Na₂SrS₂ in P3̄m1 by r2SCAN (remark: doubtful) → hole effective mass (harmonic mean over directions) 0.949 m_e
Cd₂Sn₄Se₃Te₃ in P2/m, at a pressure of 2 GPa by PBEsol → DOS within ~0.4 eV of EF 0.209 states/eV per atom